First-principles data

Task: estimate the DFT-PBE result for WMoO6 [P21/m] (remark: doubtful: it includes the strain energy of another functional's geometry).
Answer: ΔHf -1.98 eV per atom

Q: What does TPSS give for Bi2SbTe3 [P3m1]?
A: The theoretical bandgap is 0.00 eV.

Q: What does optB88-vdW give for BaSr2Ti3O9 [P4/mmm] (+1.6% biaxial strain in the (001) plane, other dimensions held)?
A: The theoretical bandgap is 1.70 eV.

Q: What does DFT (LDA) give for AlB3P4 [C2/m] (remark: doubtful: it includes the strain energy of another functional's geometry)?
A: The ΔHf is 0.03 eV per atom.

Q: What does DFT-PBEsol give for cadmium metaarsenate [P-31m]?
A: The lowest q = 0 optical phonon frequency ν_opt (minus sign if imaginary) is 133.5 cm-1, the mean high-frequency relative permittivity is 4.181, the zero-frequency electronic refractive index (directional average) is 2.045 and the ne − no is -0.161.

Task: estimate the rev-vdW-DF2 result for tellurium(II) bromide [P42/mnm].
Answer: mean atomic volume 40.6 Å³ per atom

Task: estimate the DFT-PBE result for CoMnAs2 [Pmn21] (at 12 GPa).
Answer: magnetization M 0.23 μ_B/atom

Q: What does HSE06+D3(BJ) give for caesium lead triiodide [Pm-3m] (on the lattice of CsPbBr3)?
A: The theoretical bandgap is 1.22 eV.